the Ir-Ga compound Ir$_{2}$Ga$_{9}$ (#7) was studied in DFT-r2SCAN, where its ρ$_{calc}$ equals 9.32 g/cm3, its ΔE vs. competing phases equals -2 meV/atom, its cohesion energy equals 3.93 eV per atom and its density of states at the Fermi level equals 0.21 per eV per atom. the Er-Pt compound Er$_{5}$Pt$_{4}$ (#166) was studied in DFT-r2SCAN, where its ρ$_{calc}$ equals 13.44 g/cm3 and its density of states at the Fermi level equals 0.584 per eV per atom. Sr$_{2}$HI$_{2}$ (#160) was studied in rev-vdW-DF2, where its ρ$_{calc}$ equals 3.87 g/cm3. potassium ruthenium rhodium phosphide (K$_{2}$Ru$_{3}$Rh$_{3}$P$_{5}$) (#119) was studied in r2SCAN+rVV10, where its ρ$_{calc}$ equals 5.92 g/cm3, its ΔE vs. competing phases equals 32 meV/atom, its cohesion energy equals 5.14 eV per atom and its density of states at the Fermi level equals 0.24 per eV per atom. Within r2SCAN+rVV10, K$_{4}$Rb$_{4}$I$_{7}$Br (#215) is found to have a ρ$_{calc}$ of 3.89 g/cm3, a ΔE vs. competing phases of 32 meV/atom and a cohesion energy of 2.87 eV per atom. La$_{2}$SrS$_{2}$F$_{4}$ (#139) was studied in DFT-r2SCAN, where its ρ$_{calc}$ equals 5.15 g/cm3, its ΔE vs. competing phases equals 1 meV/atom and its cohesion energy equals 5.84 eV per atom. Within DFT-r2SCAN, potassium sodium gold oxide (KNa$_{2}$AuO$_{2}$) (#58) is found to have a ρ$_{calc}$ of 4.86 g/cm3, a ΔE vs. competing phases of -22 meV/atom and a cohesion energy of 3.23 eV per atom. As measured, ThSiSe (tetragonal, P4/nmm) has a density of 7.96 g/cm³ (directly measured density). Within r2SCAN+rVV10, ThSiSe (I4/mmm) is found to have a ρ$_{calc}$ of 8.01 g/cm3, a cohesion energy of 6.02 eV per atom and a density of states at the Fermi level of 0.14 per eV per atom. As measured, HgN2O6 (phase not stated) has a density of 4.3 g/cm³ (298 K). HgN$_{2}$O$_{6}$ (#68) was studied in r2SCAN+rVV10, where its ρ$_{calc}$ equals 5.58 g/cm3, its ΔE vs. competing phases equals 78 meV/atom and its cohesion energy equals 3.35 eV per atom. nickel silver germanide (Ni$_{3}$Ag$_{2}$Ge) (#147) was studied in r2SCAN+rVV10, where its ρ$_{calc}$ equals 9.73 g/cm3, its ΔE vs. competing phases equals 138 meV/atom, its cohesion energy equals 4.23 eV per atom and its density of states at the Fermi level equals 0.64 per eV per atom. In the lab, CuS (P63/mmc) shows a cohesive energy of 670.2 kJ/mol, or 3.473 eV per atom (298 K). In the lab, CuS (covellite, P63/mmc) shows a density of 4.68 g/cm³ (specific gravity). Within DFT-r2SCAN, copper monosulfide (CuS) (#166) is found to have a ρ$_{calc}$ of 4.68 g/cm3, a ΔE vs. competing phases of -34 meV/atom, a cohesion energy of 3.72 eV per atom and a density of states at the Fermi level of 0.62 per eV per atom. Within r2SCAN+rVV10, MgTeO$_{4}$ (#30) is found to have a ρ$_{calc}$ of 5.50 g/cm3, a ΔE vs. competing phases of 21 meV/atom and a cohesion energy of 4.44 eV per atom. LaNaSiSe$_{4}$ (#19) was studied in r2SCAN+rVV10, where its ρ$_{calc}$ equals 4.28 g/cm3, its ΔE vs. competing phases equals 29 meV/atom and its cohesion energy equals 4.38 eV per atom. In experiments on CsErSiS4 (orthorhombic), the density is 4.085 g/cm³ (from X-ray cell). Within r2SCAN+rVV10, CsErSiS4 (P212121) is found to have a ρ$_{calc}$ of 4.16 g/cm3 and a ΔE vs. competing phases of -41 meV/atom. hafnium lead boride (Hf$_{2}$Pb$_{2}$B) (#164) was studied in DFT-r2SCAN, where its ρ$_{calc}$ equals 11.31 g/cm3, its cohesion energy equals 5.16 eV per atom and its density of states at the Fermi level equals 0.712 per eV per atom. USiAs (P21/m) was studied in DFT-r2SCAN, where its ρ$_{calc}$ equals 8.99 g/cm3, its ΔE vs. competing phases equals 212 meV/atom, its cohesion energy equals 4.92 eV per atom and its density of states at the Fermi level equals 0.79 per eV per atom. Within DFT-r2SCAN, Na2RuZnH6 (Fm-3m) is found to have a ρ$_{calc}$ of 4.06 g/cm3 and a cohesion energy of 2.58 eV per atom. Zn$_{3}$S$_{2}$F$_{2}$ (#119) was studied in DFT-PBE, where its ρ$_{calc}$ equals 4.04 g/cm3, its ΔE vs. competing phases equals 20 meV/atom and its cohesion energy equals 3.11 eV per atom. Tl2PdSe2 (Pbam) was studied in HSE06+D3, where its ρ$_{calc}$ equals 9.15 g/cm3. Within DFT-r2SCAN, the Lu-Ni-Ga compound LuNiGa$_{2}$ (#63) is found to have a ρ$_{calc}$ of 9.54 g/cm3, a ΔE vs. competing phases of -44 meV/atom, a cohesion energy of 4.35 eV per atom and a density of states at the Fermi level of 0.33 per eV per atom. rubidium sodium magnesium hydride (RbNaMg$_{2}$H$_{6}$) (#225) was studied in DFT-r2SCAN, where its ρ$_{calc}$ equals 2.17 g/cm3, its ΔE vs. competing phases equals 26 meV/atom and its cohesion energy equals 2.22 eV per atom. Within DFT-r2SCAN, Cs3Rb4GdO5 (P1) is found to have a ρ$_{calc}$ of 4.74 g/cm3, a ΔE vs. competing phases of 12 meV/atom and a cohesion energy of 3.41 eV per atom. When ZnSnP2 (I-42d) is measured, the density is 4.527 g/cm³ (chalcopyrite, X-ray). chalcopyrite zinc tin phosphide (#122) was studied in r2SCAN+rVV10, where its ρ$_{calc}$ equals 4.57 g/cm3, its ΔE vs. competing phases equals -32 meV/atom and its cohesion energy equals 3.33 eV per atom. Within DFT-r2SCAN, potassium sodium lutetium oxide (KNaLu$_{2}$O$_{4}$) (#166) is found to have a ρ$_{calc}$ of 6.96 g/cm3, a ΔE vs. competing phases of 3 meV/atom and a cohesion energy of 5.75 eV per atom. the La-Tl compound La$_{5}$Tl$_{2}$ (#139) was studied in DFT-PBE, where its ρ$_{calc}$ equals 7.73 g/cm3, its ΔE vs. competing phases equals 24 meV/atom, its cohesion energy equals 3.85 eV per atom and its density of states at the Fermi level equals 1.28 per eV per atom. Within optB86b-vdW, rubidium potassium indium oxide (Rb$_{2}$K$_{2}$In$_{2}$O$_{3}$) (#2) is found to have a ρ$_{calc}$ of 3.96 g/cm3 and a ΔE vs. competing phases of 3 meV/atom. Within r2SCAN+rVV10, potassium copper telluride (KCuTe) (#187) is found to have a ρ$_{calc}$ of 4.53 g/cm3, a ΔE vs. competing phases of 10 meV/atom and a cohesion energy of 3.20 eV per atom. Within DFT-r2SCAN, BaSiAs$_{2}$ (#119) is found to have a ρ$_{calc}$ of 5.12 g/cm3, a ΔE vs. competing phases of 185 meV/atom and a cohesion energy of 3.74 eV per atom. Lu6WO12 (R-3) was studied in DFT-r2SCAN, where its ρ$_{calc}$ equals 9.76 g/cm3, its ΔE vs. competing phases equals -10 meV/atom and its cohesion energy equals 7.18 eV per atom. Within r2SCAN+rVV10, calcium beryllium arsenide (CaBe$_{2}$As$_{2}$) (#164) is found to have a ρ$_{calc}$ of 3.94 g/cm3, a ΔE vs. competing phases of -116 meV/atom and a cohesion energy of 4.00 eV per atom. yttrium zirconium titanium silicide (YZrTi$_{2}$Si$_{2}$) (#129) was studied in DFT-r2SCAN, where its ρ$_{calc}$ equals 4.80 g/cm3, its cohesion energy equals 5.52 eV per atom and its density of states at the Fermi level equals 0.56 per eV per atom. BaNiGe (Pnma) was studied in DFT-r2SCAN, where its ρ$_{calc}$ equals 5.89 g/cm3, its ΔE vs. competing phases equals -41 meV/atom, its cohesion energy equals 4.06 eV per atom and its density of states at the Fermi level equals 0.64 per eV per atom.